Relaxed structures from a DFT study of the gas-phase abstraction PtF6 + SiCl3 → PtF5 + SiCl3F

They can include metastable forms and fragments. Learned potentials proposed many of the starting structures.

The products' complex (3 Cl, 6 F, 1 Pt and 1 Si atoms, doublet), relaxed in ωB97X-D3(BJ):
11
pbc="F F F"
Pt 0.559 -1.133 0.768
F 2.081 -0.691 -0.218
F -0.408 -1.285 -0.832
F 1.024 -2.943 0.691
F -2.192 0.876 -1.12
F -0.979 -1.561 1.726
F 1.516 -0.946 2.354
Cl -0.028 1.18 0.891
Si -0.841 1.653 -1.002
Cl 0.467 1.236 -2.428
Cl -1.199 3.613 -0.83

The products' complex (3 Cl, 6 F, 1 Pt and 1 Si atoms, doublet), relaxed in ωB97X-D3(BJ):
11
pbc="F F F"
Pt -1.243 -0.383 0.573
F 0.601 -0.664 -0.458
F -0.793 1.421 0.773
F -0.367 -0.76 2.173
F -2.845 -0.136 1.469
F -2.051 0.017 -1.056
F -1.624 -2.186 0.337
Cl 0.924 1.795 -2.009
Si 1.784 0.43 -0.848
Cl 3.13 -0.673 -1.825
Cl 2.483 1.14 0.872

The products' complex (3 Cl, 6 F, 1 Pt and 1 Si atoms, doublet), relaxed in ωB97X-D3(BJ):
11
pbc="F F F"
Pt -1.168 -0.862 0.201
F 0.725 0.073 0.524
F -1.886 0.811 -0.207
F -1.569 -0.591 1.996
F -2.807 -1.678 -0.073
F -0.706 -1.097 -1.592
F -0.389 -2.5 0.611
Cl 0.782 1.821 -1.847
Si 1.699 1.191 -0.203
Cl 3.395 0.21 -0.578
Cl 1.924 2.623 1.166
